Simulation summary

Calculations on an F atom (in F4Mo; bonded to Mo) of reacted MoF6 (split into F4Mo (on Mo) and 2 × F (on Mo)) on bare Mo(110) (coverage 0.89 per nm²) with r2SCAN+rVV10 (remark: other products may be lower) yield a bond length F-Mo of 1.87 Å and a height above the adsorbate-free surface's top heavy atom of 3.1 Å.

With r2SCAN+rVV10, we obtain for an F atom (in F4Mo; bonded to Mo, and to Al of the surface) of reacted MoF6 (split into F4Mo (on Al and O) and 2 × F (on Al)) on pristine α-Al2O3(0001) (surface coverage 0.73 nm⁻²) (remark: other products may be lower) a bond length F-Mo of 2.18 Å, a bond length F-Al (to the surface) of 1.73 Å and a height above the adsorbate-free surface's top heavy atom of 1.9 Å.

With r2SCAN+rVV10, we obtain for an F atom (in F5Mo; bonded to Mo, and to Ir of the surface; one of 2 alike) of the adsorbed product of the step MoF6 → MoF5* + F* on bare Ir(111) slab (surface coverage 0.98 nm⁻²) (remark: the product may have lower forms) a bond length F-Mo of 2.16 Å, a bond length F-Ir (to the surface) of 2.08 Å and a height above the adsorbate-free surface's top heavy atom of 2.1 Å.

With r2SCAN+rVV10, we obtain for an F atom (in F5Mo; bonded to Mo, and to Ru of the surface) of reacted MoF6 (split into F5Mo (on Al and Ru) and F (on Al and Ru)) on bare (110) face of RuAl (surface coverage 1.00 nm⁻²) (remark: other products may be lower) a bond length F-Mo of 1.94 Å, a bond length F-Ru (to the surface) of 2.26 Å and a height above the adsorbate-free surface's top heavy atom of 2.2 Å.

With r2SCAN+rVV10, we obtain for an F atom (bonded to Mo, and to Co of the surface; one of 3 alike) of intact adsorbed MoF6 on bare Co(0001) (coverage 1.19 per nm²) (remark: at best metastable, as a reacted form is lower) a bond length F-Mo of 1.97 Å, a bond length F-Co (to the surface) of 2.03 Å and a height above the adsorbate-free surface's top heavy atom of 2.1 Å.

Calculations on an F atom (bonded to Mo, and to Ti of the surface; one of 3 alike) of intact adsorbed MoF6 on bare C54-phase TiSi2(001) (surface coverage 0.64 nm⁻²) with r2SCAN+rVV10 (remark: the thin slab distorts; the surface is metastable, as it has a lower form; partly dissociated, with a bond stretched by over 18%; at best metastable, as a reacted form is lower; a bond of the surface opens) yield a bond length F-Mo of 2.10 Å, a bond length F-Ti (to the surface) of 2.10 Å and a height above the adsorbate-free surface's top heavy atom of 1.6 Å.